HgZn5S3Te3 (space group P3m1) / PET-OMAD-S (machine-learned potential) / energy of formation: -0.45 eV/atom
LaTi₂Zn₄ (space group I4/mmm, tetragonal) / HSE06 (remark: doubtful: it includes the strain energy of another functional's geometry) / energy of formation: -0.25 eV/atom
Ba₂IrBiO₆ (space group P-1, triclinic) / r²SCAN (remark: doubtful) / energy of formation: -1.90 eV/atom
CdGa4Bi4Se (space group R3m) / BEEF-vdW (remark: doubtful: it includes the strain energy of another functional's geometry) / energy of formation: -0.09 eV/atom
BaCaNi (space group P2₁/m, monoclinic) / LDA / energy of formation: -0.09 eV/atom
ZrIBr₂ (space group Ama2, orthorhombic) / OFR2 (remark: doubtful: it includes the strain energy of another functional's geometry) / energy of formation: -1.54 eV/atom
La₂Al₂SeS₃ (space group Pm, monoclinic) / r²SCAN / energy of formation: -1.63 eV/atom
MnNiO2 (space group Cmmm) / HSE06 (remark: doubtful) / energy of formation: -1.63 eV/atom
Ga2IBr3 (space group Cm) / r2SCAN+D3(BJ) / energy of formation: -0.97 eV/atom
Sc2SbAsO6 (space group R3m) / PBEsol / energy of formation: -2.41 eV/atom
AgAuCaGeTe₄ (space group I-4, tetragonal) / LDA / energy of formation: -0.30 eV/atom
Nb₂IrAl₃ (space group P6₃/mmc, hexagonal) / HSE06 / energy of formation: -0.74 eV/atom
scandium oxysulfide (space group P-3m1, trigonal) / r²SCAN / energy of formation: -3.36 eV/atom; vs observed: Sc2O2S (hexagonal, P63/mmc): formation enthalpy -1828 kJ/mol (298 K)
Nb₂Al₃ (space group Fdd2, orthorhombic) / MS2 (remark: doubtful: it includes the strain energy of another functional's geometry) / energy of formation: -0.34 eV/atom
CuSn₂ (space group Fm-3m, cubic) / HSE06 (remark: doubtful: it includes the strain energy of another functional's geometry) / energy of formation: 0.07 eV/atom
Cd₂Mg₂SeTe₃ (space group R3m, rhombohedral) / PET-OMAD-S (machine-learned potential) / energy of formation: -0.67 eV/atom